Calculated properties

Task: estimate the optB88-vdW//r2SCAN+rVV10 result for the reaction C5H7O2* + H2 → Hacac + H* at a full inhibitor layer of acetylacetone (enol) (bound by Hacac → C5H7O2* + ½ H2; 2.7 per nm²) on bare Co(0001) (1.47 nm² cell) (remark: r2SCAN+rVV10 missed its lab check on layers' densities and losses).
Answer: activation barrier (from the adsorbed state) 1.23 eV, transition-state energy (relative to the separated reactants) 1.12 eV and reaction energy (from the separated reactants to the separated products) 0.58 eV

Q: What does rev-vdW-DF2//r2SCAN+rVV10 give for the reaction [C7H6O]* + Ru(tmm)(CO)3 → [C7H6O]Ru(tmm)(CO)2* + CO (Ru(tmm)(CO)3 = tricarbonyl(trimethylenemethane)ruthenium) at a full inhibitor layer of benzaldehyde (bound by benzaldehyde → benzaldehyde*; 2.2 per nm²) on pristine (100) surface of TiN (A = 1.78 nm² per cell) (remark: not checked against measurements; a higher saddle may lie on the way; an unconfirmed saddle; its electronic state is in doubt; other bonds change too)?
A: The activation barrier (from the adsorbed state) is 1.54 eV.

Task: estimate the HSE06-D3(BJ)//r2SCAN+rVV10 result for the reaction MoOCl4 → MoOCl3* + Cl* on hydroxylated monoclinic HfO2(-111), with 2.3 terminal OH and 2.3 bridging OH per nm² (1.31 nm² cell) (remark: r2SCAN+rVV10 missed its lab check on barriers; a higher saddle may lie on the way; a lower path may exist; includes a surface proton's move; other bonds change too; the adsorbed molecule has a nearly broken bond).
Answer: activation barrier (from the adsorbed state) 0.56 eV

Task: estimate the r2SCAN+rVV10 result for the reaction Ru(acac)2* + H2 → RuH(acac)* + Hacac on AlN(0001), with NH2 on three in four of the top Al atoms and NH3 on the rest, carrying the product of N-H* + Ru(acac)3 → N-Ru(acac)2* + Hacac (A = 1.00 nm² per cell) (remark: not checked against measurements; a lower path may exist; the polar slab has an unscreened field; the precursor's own reaction is doubtful).
Answer: activation barrier (from the adsorbed state) 0.97 eV and transition-state energy (relative to the separated reactants) 0.88 eV